Simulation summary

- vacuum-separated ZrO2 (101) slab containing 8 cation planes and constructed from the non-centrosymmetric orthorhombic structure (space group Pca2_1), P ∥ c, F⁻(ads) on the P+ face and H⁺(ads) on the P− face, 1 of each per 37 Å² cell: r2SCAN+rVV10 (remark: not checked against measurements; sensitive to the arrangement of H; the k-mesh can miss a band edge) ionisation potential at the positive polar surface 6.80 eV, VBM depth below the vacuum level of the negative polar face 6.14 eV, electron affinity (EA) on the face with positive polarisation charge 2.69 eV, electron affinity χ of the negatively poled surface 2.03 eV, calculated energy band gap (counting any surface states) 4.11 eV
- free-standing (100) slab of tetragonal (P42/nmc) HfO2 with 6 cation layers, Miller indices referred to a 3.6 × 3.6 × 5.2 Å cell, clean surface: r2SCAN+rVV10 (remark: not checked against measurements; the film left that phase as it relaxed, and what it became depends on the search; the k-mesh can miss a band edge) ionization energy averaged over both surfaces 5.98 eV, EA (average of both surfaces) 1.72 eV, calculated energy band gap (counting any surface states) 4.25 eV